Within the study of a defect (r²SCAN, against HSE06's band edges), H at an interstitial site in monoclinic LiSrYS3 (C2/m, no. 12) is found to have a defect formation energy for a midgap Fermi level, minimized over the allowed atomic chemical potentials of 0.85 eV.
Li at an interstitial site in trigonal Bi2Mg4O9 (P-3c1, no. 165) was studied in the study of a defect (r²SCAN, against HSE06's band edges), where its defect formation energy for a midgap Fermi level, minimized over the allowed atomic chemical potentials equals -0.20 eV and its formation energy of the interstitial with the Fermi level at midgap, referenced to the pure element equals -3.50 eV.
Within the study of a defect (r²SCAN, against HSE06's band edges, with one trapped carrier's self-interaction removed), Li replacing Mg in monoclinic MgZn2Se3 (Cc, no. 9) is found to have a defect formation energy for a midgap Fermi level, minimized over the allowed atomic chemical potentials of 0.03 eV.
Al replacing Ge in tetragonal Ag2ZnGeTe4 (I-4, no. 82) was studied in the study of a defect (r²SCAN+rVV10, against HSE06's band edges), where its defect formation energy for a midgap Fermi level, minimized over the allowed atomic chemical potentials equals 0.16 eV.
Within the study of a defect (r²SCAN+rVV10, against HSE06's band edges), N at an interstitial site in tetragonal MgCdZn2Se4 (I-42m, no. 121) is found to have a defect formation energy for a midgap Fermi level, minimized over the allowed atomic chemical potentials of 4.03 eV and a formation energy of the interstitial with the Fermi level at midgap, referenced to the pure element of 3.00 eV.
Within the study of a defect (r²SCAN, against HSE06's band edges), Al at an interstitial site in triclinic Hf7SiO16 (P1, no. 1) is found to have a defect formation energy for a midgap Fermi level, minimized over the allowed atomic chemical potentials of -0.34 eV and a formation energy of the interstitial with the Fermi level at midgap, referenced to the pure element of -1.64 eV.
H at an interstitial site in tetragonal In2AsP (P-4m2, no. 115) was studied in the study of a defect (r²SCAN+rVV10, against HSE06's band edges), where its defect formation energy for a midgap Fermi level, minimized over the allowed atomic chemical potentials equals 1.36 eV.
Cu replacing Ca in tetragonal Ca2Ge7O16 (P-4b2, no. 117) was studied in the study of a defect (r²SCAN, against HSE06's band edges), where its defect formation energy for a midgap Fermi level, minimized over the allowed atomic chemical potentials equals 1.21 eV.